Compound & Functional & Remark & Result \\
\hline
vanadium (111) [Im3̄m] on a tungsten disulfide (0001) [P6₃/mmc] substrate & r2SCAN+rVV10 & this method failed a lab check: work of separation & separation work 1.58 J/m2 \\
boron phosphide (110) [F4̄3m] on a silicon carbide (110) [F4̄3m] substrate & r2SCAN+rVV10 & - & separation work 5.18 J/m2; closest approach of atoms across the junction 1.67 angstrom; interfacial dipole shift 0.60 eV \\
YMg (110) [Pm3̄m] on a titanium dioxide (100) [P4₂/mnm] substrate & r2SCAN+rVV10 & this method failed a lab check: work of separation & separation work 2.24 J/m2 \\
zirconium silicon selenide (001) [P4/nmm] on a Pt₂Ge₃ (100) [Pnma] substrate & r2SCAN+rVV10 & - & separation work 0.91 J/m2; d_min (film–substrate) 2.62 angstrom; work function of ZrSiSe minus that of Pt₂Ge₃ 0.25 eV \\
zirconium disilicide (001) [Cmcm] on a titanium dioxide (100) [P4₂/mnm] substrate & r2SCAN+rVV10 & this method failed a lab check: work of separation & separation work 1.19 J/m2 \\
Cmce Ba2PdF6(100) on P42/mnm FeGa3(001) & r2SCAN+rVV10 & - & separation work 0.80 J/m2; d_min (film–substrate) 1.92 angstrom; interface dipole potential step ΔV 0.67 eV \\
rhodium (001)/zirconium silicate (100) & r2SCAN+rVV10 & this method failed a lab check: a work of adhesion's change between two substrates & ideal work of separation (W_sep) 1.25 J/m2; adhesion work (no more than twice the surface energy of the metal) 1.25 J/m2; contact angle 126 deg \\
I41/amd TiO2(101) on F-43m BN(110) & r2SCAN+rVV10 & - & separation work 1.39 J/m2; d_min (film–substrate) 1.51 angstrom; interface dipole potential step ΔV -1.37 eV \\
titanium disilicide (010) [Cmcm] on a chromium aluminum carbide (0001) [P6₃/mmc] substrate & r2SCAN+rVV10 & - & separation work 5.26 J/m2; d_min (film–substrate) 2.39 angstrom; work function of TiSi₂ minus that of Cr₂AlC 0.55 eV \\
PtIn₂ (111) [Fm3̄m] on a zirconium monosilicide (010) [Cmcm] substrate & r2SCAN+rVV10 & - & separation work 1.62 J/m2; d_min (film–substrate) 2.49 angstrom; work function of PtIn₂ minus that of ZrSi -0.34 eV \\
PtCoO₂ (0001) [R3̄m] on an antimony trisulfide (101) [Pnma] substrate & r2SCAN+rVV10 & this method failed a lab check: work of separation & separation work 3.11 J/m2 \\
I-4 Ni3P(110) on I-42m Cu2ZnGeS4(110) & r2SCAN+rVV10 & this method failed a lab check: work of separation & separation work 1.07 J/m2 \\
tungsten disulfide (0001) [P6₃/mmc] on a rubidium auride (110) [Pm3̄m] substrate & r2SCAN+rVV10 & - & separation work 0.40 J/m2; d_min (film–substrate) 3.28 angstrom; interface dipole potential step ΔV 0.82 eV \\
silver (111)/lithium oxide (111) & r2SCAN+rVV10 & this method failed a lab check: a work of adhesion's change between two substrates & ideal work of separation (W_sep) 0.57 J/m2; adhesion work (no more than twice the surface energy of the metal) 0.57 J/m2; contact angle 123 deg \\
indium bismuthide (001) [P4/nmm] on a lutetium orthovanadate (110) [I4₁/amd] substrate & r2SCAN+rVV10 & this method failed a lab check: work of separation & separation work 0.31 J/m2 \\
scandium antimonide (100) [Fm3̄m] on a dicobalt silicide (001) [Pnma] substrate & r2SCAN+rVV10 & - & separation work 2.15 J/m2; d_min (film–substrate) 2.46 angstrom; work function of ScSb minus that of Co₂Si -0.51 eV \\
P42/mnm IrO2(100) on R-3m RbTbS2(10-14) & r2SCAN+rVV10 & this method failed a lab check: work of separation & separation work 1.39 J/m2 \\
boron suboxide (101̄1) [R3̄m] on a Ba₂TiSi₂O₈ (100) [P4bm] substrate & r2SCAN+rVV10 & - & separation work 1.64 J/m2; d_min (film–substrate) 1.40 angstrom; interface dipole potential step ΔV 2.29 eV \\
sodium (110)/Ca-ended calcium titanate (010) & r2SCAN+rVV10 & this method failed a lab check: a work of adhesion's change between two substrates & ideal work of separation (W_sep) 0.56 J/m2; adhesion work (no more than twice the surface energy of the metal) 0.53 J/m2; contact angle 0 deg \\
gallium nitride (101̄0) [P6₃mc] on a MgO₂H₂ (0001) [P3̄m1] substrate & r2SCAN+rVV10 & - & separation work 0.94 J/m2; d_min (film–substrate) 1.75 angstrom; interface dipole potential step ΔV 3.97 eV \\
lanthanum hexaboride (111) [Pm3̄m] on a Ca₃VN₃ (010) [Cmcm] substrate & r2SCAN+rVV10 & this method failed a lab check: work of separation & separation work 0.97 J/m2 \\
platinum diselenide (0001) [P3̄m1] on a magnesium metagermanate (111̄) [C2/c] substrate & r2SCAN+rVV10 & this method failed a lab check: work of separation & separation work 0.31 J/m2 \\
yttrium scandate (110) [Pnma] on a niobium pentoxide (100) [C2/c] substrate & r2SCAN+rVV10 & - & separation work 1.92 J/m2; d_min (film–substrate) 1.99 angstrom; interface dipole potential step ΔV -2.07 eV \\
P4/mmm FePt(101) on Cmc21 Si2N2O(110) & r2SCAN+rVV10 & this method failed a lab check: work of separation & separation work 2.13 J/m2 \\